{"compound": "rhombohedral Ba₃Ge₂La₂S₄", "space_group": "R3̄m, rhombohedral", "method": "r2SCAN+rVV10, for the best-conducting or the mean polarisation", "remark": "above a zero of ε1 at 1.40 eV that is too damped to count", "lowest plasmon energy for the most conductive or the average polarisation [eV]": 11.77}
{"compound": "monoclinic Bi₄Ga₄In₆O₂₁Sc₂", "space_group": "Cm, monoclinic", "system": "wavelength: 633, thickness: 10", "method": "r2SCAN, for the best-conducting or the mean polarisation", "lowest plasmon energy for the most conductive or the average polarisation [eV]": 1.89, "interband onset energy (interband ε₂ = 1, best-conducting or average polarisation) [eV]": 2.09}
{"compound": "rhombohedral C₂Ta₃", "space_group": "R3̄m, rhombohedral", "method": "r2SCAN+rVV10, for the best-conducting or the mean polarisation", "remark": "above a zero of ε1 at 1.62 eV that is too damped to count", "lowest plasmon energy for the most conductive or the average polarisation [eV]": 22.86}
{"compound": "orthorhombic IrRh₅RuV", "space_group": "Immm, orthorhombic", "method": "r2SCAN, for the best-conducting or the mean polarisation", "lowest plasmon energy for the most conductive or the average polarisation [eV]": 9.41}